DFT results

We ran ωB97X-D3(BJ) on gaseous WF5(NHMe)⁺ (doublet, cation of: pentafluoro(methylamido)tungsten) (remark: the ion is at best metastable) and found that its maximum F–W–N valence angle is 180 degrees.
When gaseous WF5(NH2) (name: amidopentafluorotungsten) is calculated with ωB97X-D3(BJ), the maximum F–W–N valence angle is 180 degrees.
When gaseous WF5(NCO)⁻ (doublet, anion of: pentafluoro(isocyanato)tungsten) is calculated with ωB97X-D3(BJ), the maximum F–W–N valence angle is 180 degrees.